Calculated properties

SrMg11Pt (P-1), neutral Sr-on-Mg antisite (next to 8 Mg and 2 Pt), 26-atom cell, from the pure elements by PET-OMat-S (machine-learned potential) → formation enthalpy 1.3 eV
Sn3Pb4S6Se (Cm, no. 8), neutral Pb vacancy (VPb) (site 4 of 4), 42-atom simulation cell, with respect to the elemental phases by r2SCAN meta-GGA (remark: doubtful) → formation enthalpy 1.2 eV
magnesium zirconium titanium oxide (MgZrTiO5) (Cm, no. 8), neutral Ti vacancy (VTi) (site 2 of 2), 48-atom simulation cell, with respect to the elemental phases by SevenNet-l3i5+D3(BJ) (machine-learned potential) → formation enthalpy 12.0 eV
Cs-K-Cd-Sn compound CsKCdSn (Amm2, no. 38), neutral antisite K on the Cs sublattice (KCs), 32-atom simulation cell, with respect to the elemental phases by HSE06 hybrid DFT (remark: doubtful: it includes the strain energy of another functional's geometry) → formation enthalpy -0.1 eV
strontium copper oxide (SrCu7O12) (Im-3, no. 204), neutral O vacancy (VO), 40-atom simulation cell, with respect to the elemental phases by MACE-MPA-0 (machine-learned potential) → formation enthalpy 0.7 eV
Sc2Pd3Al (P-3m1), neutral Sc-on-Pd antisite (next to 3 Al, 6 Pd and 5 Sc), 48-atom cell, from the pure elements by DFT (PBEsol) → formation enthalpy 2.1 eV
Pd-Zn compound PdZn3 (I4/mmm, no. 139), neutral antisite Zn on the Pd sublattice (ZnPd), Zn-rich environment, 36 atoms per supercell by r²SCAN+D3(BJ) → formation enthalpy 0.0 eV
Ga7P6As (Cm, no. 8), neutral P vacancy (VP) (site 6 of 6), 28-atom simulation cell, with respect to the elemental phases by MS1 (remark: doubtful: it includes the strain energy of another functional's geometry) → formation enthalpy 3.5 eV
zirconium niobium carbide (ZrNb2C3) (Immm, no. 71), neutral N interstitial (N_{i}), 30-atom simulation cell, with respect to the elemental phases by r2SCAN meta-GGA → formation enthalpy 3.1 eV
AlB5P5As (Pm, no. 6), neutral P vacancy (VP) (site 3 of 5), 24-atom simulation cell, with respect to the elemental phases by revTPSS (remark: doubtful: it includes the strain energy of another functional's geometry) → formation enthalpy 3.7 eV
strontium magnesium iridium antimonide (Sr2MgIr3Sb4) (P-4m2, no. 115), neutral Sr vacancy (VSr), 30-atom simulation cell, with respect to the elemental phases by rMS-RPBEl (remark: doubtful: it includes the strain energy of another functional's geometry) → formation enthalpy 3.6 eV
titanium molybdenum carbide (Ti7MoC4) (R3m, no. 160), neutral C vacancy (VC) (next to 6 Ti), 24-atom simulation cell, with respect to the elemental phases by r²SCAN-L (remark: doubtful: it includes the strain energy of another functional's geometry) → formation enthalpy 2.9 eV
silicon monophosphide, neutral antisite P on the Si sublattice (PSi) in a sheet, P-rich environment, 64 atoms per supercell by r²SCAN+D3(BJ) → formation enthalpy 1.3 eV
Pb2UTeO8 (P21/c, no. 14), neutral O vacancy (VO) (site 2 of 4), 24-atom simulation cell, with respect to the elemental phases by HSE06 hybrid DFT → formation enthalpy 2.9 eV
Zr4AsN2S (P-6m2, no. 187), neutral S self-interstitial (S_{i}), 32-atom simulation cell, with respect to the elemental phases by HSE06 hybrid DFT (remark: doubtful: it includes the strain energy of another functional's geometry) → formation enthalpy 3.8 eV
Hf2CSn (R-3m, no. 166), neutral Hf vacancy (VHf), 28-atom simulation cell, with respect to the elemental phases by DFT (PBEsol) → formation enthalpy 3.4 eV
NbRb3Se3Te (R3m, no. 160), neutral Nb vacancy (VNb), 32-atom simulation cell, with respect to the elemental phases by SCAN+rVV10 (remark: doubtful: it includes the strain energy of another functional's geometry) → formation enthalpy 3.9 eV
RuRhPtAl3 (Amm2), neutral Al vacancy (next to 6 Al, 2 Pt, 2 Rh and 4 Ru), 24-atom cell, from the pure elements by DFT (PBEsol) → formation enthalpy 3.2 eV
BaHAt (P4/nmm), neutral Ba vacancy, 24-atom cell, from the pure elements by r²SCAN+rVV10 (remark: doubtful: it includes the strain energy of another functional's geometry) → formation enthalpy 7.4 eV
yttrium palladium rhodium germanide (Y2Pd3RhGe4) (P-4m2, no. 115), neutral antisite Pd on the Ge sublattice (PdGe) (site 2 of 3), 40-atom simulation cell, with respect to the elemental phases by SevenNet-0 (machine-learned potential) → formation enthalpy -0.3 eV
zirconium niobium antimonide (ZrNbSb) (I4/mmm, no. 139), neutral Sb vacancy (VSb), 30-atom simulation cell, with respect to the elemental phases by SevenNet-0 (machine-learned potential) → formation enthalpy 3.0 eV
La2Ni3IrSn4 (P-4m2), neutral Sn vacancy (site 1 of 3), 30-atom cell, from the pure elements by rev-vdW-DF2 (remark: doubtful: it includes the strain energy of another functional's geometry) → formation enthalpy 1.9 eV
lanthanum gold sulfide (LaAuS2) (Pmma, no. 51), neutral Au vacancy (VAu), 32-atom simulation cell, with respect to the elemental phases by r²SCAN+D4 (remark: doubtful: it includes the strain energy of another functional's geometry) → formation enthalpy 1.2 eV
SnGe9Si2 (Cm, no. 8), neutral antisite Si on the Ge sublattice (SiGe) (site 8 of 9), 36-atom simulation cell, with respect to the elemental phases by DFT-LDA (remark: doubtful: it includes the strain energy of another functional's geometry) → formation enthalpy 0.1 eV
ordered Sr0.2Ca0.8S (C2/m, no. 12), neutral Li interstitial (Li_{i}), 30-atom simulation cell, with respect to the elemental phases by BLYP (remark: doubtful: it includes the strain energy of another functional's geometry) → formation enthalpy 1.2 eV
sodium iridium sulfide (NaIrS2) (P-3m1, no. 164), neutral Na vacancy (VNa), 36-atom simulation cell, with respect to the elemental phases by optPBE-vdW → formation enthalpy 1.9 eV
Sr-Mg-Zn compound SrMg4Zn (Pmma, no. 51), neutral antisite Sr on the Mg sublattice (SrMg) (next to 8 Mg, 2 Sr and 2 Zn), 24-atom simulation cell, with respect to the elemental phases by HSE06 hybrid DFT (remark: doubtful: it includes the strain energy of another functional's geometry) → formation enthalpy 0.8 eV
YLaSbTe (R3m, no. 160), neutral Sb vacancy (VSb), 28-atom simulation cell, with respect to the elemental phases by HSE06 hybrid DFT (remark: doubtful: it includes the strain energy of another functional's geometry) → formation enthalpy 3.9 eV
Mo-Co-Al compound MoCo6Al (P-6m2, no. 187), neutral antisite Mo on the Co sublattice (MoCo) (site 2 of 2), 24-atom simulation cell, with respect to the elemental phases by PET-OMat-S (machine-learned potential) → formation enthalpy 0.8 eV
lanthanum platinum antimonide (LaPt3Sb) (I4mm, no. 107), neutral Pt vacancy (VPt) (9-fold site), 25-atom simulation cell, with respect to the elemental phases by HSE06 hybrid DFT (remark: doubtful: it includes the strain energy of another functional's geometry) → formation enthalpy 2.0 eV
ordered In0.25Al0.75As0.25Sb0.75 (Pm, no. 6), neutral In vacancy (VIn), 32-atom simulation cell, with respect to the elemental phases by r2SCAN meta-GGA (remark: doubtful) → formation enthalpy 2.5 eV
Y-Ir-Ni compound Y2IrNi (Fm-3m, no. 225), neutral Ni vacancy (VNi), 32-atom simulation cell, with respect to the elemental phases by r2SCAN meta-GGA → formation enthalpy 0.0 eV